Computed values

r2SCAN run on NbW3 [No. 71], at 6 GPa (remark: without LO-TO splitting) finished: highest-frequency Γ mode without LO–TO splitting = 273 cm^-1
r2SCAN run on InB3N4 [No. 8] (remark: doubtful: two programs disagree under PBEsol) finished: harmonic mean of the directional hole effective masses = 0.698 mₑ
DSH run on MgB2C2 [No. 58], at 5 GPa finished: calculated direct band gap = 2.778 eV
PBEsol run on KBaAs [No. 216] finished: average volume per atom = 38.2 Å³/atom